[hybrid DFT (HSE06)] intermetallic Pt5Al3 (Pbam, #55), Pd dopant on a Pt site (next to 5 Al and 7 Pt), 1/20 substitution: density of states within about 0.4 eV of the Fermi energy = 0.232 states/eV per atom
[rev-vdW-DF2] L12 InAg3 (remark: doubtful): density of states within about 0.4 eV of the Fermi energy = 0.328 states/eV per atom
[BEEF-vdW] Zn2CuPt2Ti2Mg (P-4m2, #115), neutral Zn-on-Ti antisite defect, calculated in a cell of 32 atoms: density of states within about 0.4 eV of the Fermi energy = 0.572 states/eV per atom
[HISS] intermetallic BaLa8Ir4 (P-1, #2), neutral La self-interstitial, calculated in a cell of 26 atoms: density of states within about 0.4 eV of the Fermi energy = 0.770 states/eV per atom
[r2SCAN+SOC] tantalum palladium sulfide Ta2PdS6 (C2/m, #12): density of states within about 0.4 eV of the Fermi energy = 0.102 states/eV per atom
[hybrid DFT (HSE06)] intermetallic SrPd4Ag (F-43m, #216), Cd dopant on an Ag site, 25% Cd-doped: density of states within about 0.4 eV of the Fermi energy = 0.475 states/eV per atom
[DFT (PBEsol)] rhodium cobalt sulfide RhCo8S8 (I4/mmm, #139), P dopant on a S site (5-fold site), 1/16 substitution: density of states within about 0.4 eV of the Fermi energy = 0.483 states/eV per atom
[DFT (PBEsol)] TiNiGe (P-62m), Zn substituting for Ni, 16.7% Zn (remark: doubtful: the average over energy may be far from the value at the Fermi level itself, and can even change the other way): density of states within about 0.4 eV of the Fermi energy = 0.687 states/eV per atom
[r2SCAN+D3(BJ)] 4Hb-TaSe2, C dopant on a Se site (site 2 of 2), 1/24 substitution: density of states within about 0.4 eV of the Fermi energy = 0.482 states/eV per atom
[r2SCAN+rVV10] intermetallic Ru5Ir6Co (Immm, #71): density of states within about 0.4 eV of the Fermi energy = 0.918 states/eV per atom, spin polarization ratio near the Fermi energy = -6.76 %, highest spin moment of any atom = 1.920 μ_B
[DFT (r2SCAN)] intermetallic MoRh3Al2 (P4/mmm, #123), Fe dopant on a Rh site (13-fold site), 1/12 substitution: density of states within about 0.4 eV of the Fermi energy = 0.340 states/eV per atom
[DFT (r2SCAN)] intermetallic Ba3Zn3Ga (P-1, #2): density of states within about 0.4 eV of the Fermi energy = 0.789 states/eV per atom